DFT results

Compound  Symmetry  Case  Method  Remark  Result
hydroxylated monoclinic HfO₂(1̄11) surface (2.3 terminal OH/nm², 2.3 bridging OH/nm²)  -  C atom (bonded to 2 H, O and C) of intact adsorbed SiMe3(OEt), at a coverage of 0.76/nm²  PBEsol ΔSCF on r2SCAN+rVV10 geometries  not checked against measurements  core-level C 1s binding-energy shift (relative to C bonded to 2 H, O and C in gaseous SiMe3(OEt)) -0.46 eV
silylated SiO₂ (α-cristobalite, (101) face) with 2.4 –OSi(CH₃)₃ and 2.4 residual OH per nm²  -  C atom (in a molecule with no bond to the surface; bonded to H, O and 2 C) of intact adsorbed iPrOH, at a coverage of 0.61/nm²  HSE06 ΔSCF on r2SCAN+rVV10 geometries  not checked against measurements; one of several forms of this termination  core-level C 1s binding-energy shift (relative to C bonded to H, O and 2 C in gaseous iPrOH) -0.92 eV
a-Al₂O₃ (7.2 OH/nm²)  -  C atom (bonded to 3 H and Al; one of 2 alike) of intact adsorbed AlMe2Cl, at a coverage of 0.90/nm²  PBEsol ΔSCF on r2SCAN+rVV10 geometries  not checked against measurements; one small patch, and a learned potential made the glass; the surface is metastable, as it has a lower form; a bond of the surface opens  core-level C 1s binding-energy shift (relative to C bonded to 3 H and Al in gaseous AlMe2Cl) -1.48 eV
Ru(0001), with a quarter layer of O in hcp hollows (2×2)  -  C atom (bonded to H and 2 C) of intact adsorbed Pt(MeCp)Me3, coverage 0.99 per nm²  PBEsol ΔSCF on r2SCAN+rVV10 geometries  not checked against measurements; partly dissociated, with a bond stretched by over 18%  core-level C 1s binding-energy shift (relative to C bonded to H, 2 C and Pt in gaseous Pt(MeCp)Me3, 1.42, 1.43 and 2.33 Å from its heavy neighbours, after adding the adsorbate-free surface's work function) -1.44 eV
clean Mo(110)  -  C atom (bonded to 3 F and C) of intact adsorbed CF3COOH, at a coverage of 0.89/nm²  PBEsol ΔSCF on r2SCAN+rVV10 geometries  not checked against measurements  core-level C 1s binding-energy shift (relative to C bonded to 3 F and C in gaseous CF3COOH, after adding the adsorbate-free surface's work function) -2.76 eV
SiO₂ on 4H-SiC(0001) and (000-1)  -  C atom (bonded to 4 Si at 1.86 to 1.91 Å; 2.2 Å from the defect's centre; 3.8 Å into the 4H-SiC from the interface at the Si face (0001) of 4H-SiC) at interstitial H (charge -1; 2.5 Å into the 4H-SiC from the interface at the Si face (0001) of 4H-SiC) in a stack  r2SCAN ΔSCF on HSE06 geometries  atoms' shifts narrowly missed their lab check; one small model of the interface  core-level C 1s binding-energy shift (relative to the same atom without the defect) -0.74 eV
4H-SiC  P6₃mc  vacancy–phosphorus complex (Vac_Si–P_Si), 4H polytype, charge -3, on the Si site with 4 C at 1.88 to 1.89 Å and the Si site with 4 C at 1.89 to 1.90 Å, atom: C with 1 P at 1.69 Å and 2 Si at 1.81 Å, 1.7 Å from the defect  r2SCAN ΔSCF  such values missed their lab check  core-level C 1s binding-energy shift (relative to the same site in the perfect crystal) -2.09 eV; core-level C 1s binding-energy shift (relative to the mean over C's sites in the perfect crystal) -2.11 eV; initial-state part of the C 1s shift (relative to the same site in the perfect crystal) -1.96 eV; final-state (screening) part of the C 1s shift (relative to the same site in the perfect crystal) -0.13 eV
bare (110) face of RuAl  -  C atom (in CF; bonded to F, and to Ru of the surface) of reacted CF3 (split into CF (on Ru) and 2 × F (on Al and Ru)), at a coverage of 1.00/nm²  RPBE ΔSCF on r2SCAN+rVV10 geometries  not checked against measurements; other products may be lower  core-level C 1s binding-energy shift (relative to C bonded to 4 H in gaseous CH4, after adding the adsorbate-free surface's work function) -0.43 eV